Computed values

Crystal & Symmetry & Case & Theory & Result & experiment \\
\hline
Cd$_{5}$ZnS$_{6}$ & P31m & point defect N$_\text{S}$ (site 1 of 3), 1 out of 18 & DD-r2SCANH & calculated max. energy gap near E$_{F}$ 1.565 eV & - \\
Al$_{2}$Te$_{2}$ClI & Cm, monoclinic & Ti substitutional on Al (Ti$_{\mathrm{Al}}$) (next to 1 Cl), 1/12 substitution & RS-DDH & calculated max. energy gap near E$_{F}$ 3.070 eV; calculated HOMO-LUMO energy gap ΔE$_{HL}$ 3.070 eV; net spin magnetization integrated over the cell 1 Bohr magnetons; maximum local spin moment 0.846 Bohr magnetons & - \\
Ta$_{2}$O$_{5}$ & Cmmm & point defect Ge$_\text{O}$ (site 1 of 3), 1 out of 20 & DFT-HSE06 & calculated max. energy gap near E$_{F}$ 2.076 eV; calculated HOMO-LUMO energy gap ΔE$_{HL}$ 0.000 eV & undoped Ta2O5 (phase not stated): band gap 4.2 eV (300 K) \\
Rb$_{4}$Sr$_{8}$Bi$_{4}$O$_{19}$F & Fmmm & - & DFT-PBEsol & calculated max. energy gap near E$_{F}$ 1.056 eV; calculated HOMO-LUMO energy gap ΔE$_{HL}$ 0.000 eV & - \\